Calculated properties

SevenNet-l3i5 (machine-learned potential) predicts that Cs3O4F (I4/mmm) has a lowest optical phonon frequency at Γ (imaginary shown as negative) of 28.49 cm⁻¹.

r²SCAN gives Ba1 H1 Mg1 Sb1 (P3m1) an atomic volume of 25.8 Å3/atom.

r²SCAN gives Al2 Sn1 Te1 (I4̄2d) a static relative permittivity of 13.5.

r²SCAN predicts that LaCuSi (P63/mmc) (-4.5% uniaxial strain along [11-20], other dimensions held) has an electronic density of states near the Fermi level (within about 0.2 eV) of 0.515 states/eV per atom, an elastic strain energy of 24.00 meV/atom and a uniaxial stress σ (positive in tension) of -7.787 GPa.

PBEsol predicts that Ga2 In1 Se2 (Cm) (lattice parameters set to InGa₂Te₂ values) (remark: without LO-TO splitting) has an ω_max(Γ) of 153 cm⁻¹.

EV93 gives As1 Bi1 Sr2 Zn1 (Cmc2₁) (remark: doubtful: the gap is so narrow that the bands may be inverted) a reciprocal of the direction-averaged inverse hole effective mass of 0.145 m0.

LDA gives As2 Cu1 Ni1 (P3̄m1) (remark: without LO-TO splitting) an ω_max(Γ) of 282 cm⁻¹.

r²SCAN predicts that wolframite-type nickel molybdate (under biaxial strain of -1% in the (001) plane) (remark: not the ground state) has an atomic volume of 10.4 Å3/atom.

r²SCAN gives Hf1 Ni6 Sc3 Zr2 (C2/m) (under biaxial strain of +1% in the (001) plane) a cell length a of 9.123 Å, a b-axis lattice constant of 6.361 Å, a lattice parameter c of 7.042 Å, a density of 7.323 g/cm3, an average nearest-neighbor distance of 2.665 Å and a shortest Hf nearest-neighbour distance of 2.671 Å.

r²SCAN predicts that ordered InAs₀.₈Sb₀.₂ (R3m) (external pressure of 2 GPa) has an atomic volume of 28.8 Å3/atom.

PBEsol+DMFT predicts that Hf1 Mn1 Pt1 Rh1 (F4̄3m) has a largest screened d-shell local moment in the paramagnetic phase of 3.912 μ_B and a largest instantaneous d-electron local moment of 4.007 μ_B.

HSE06 gives ZnInGa3 (Cm) a computed electronic band gap of 0.00 eV.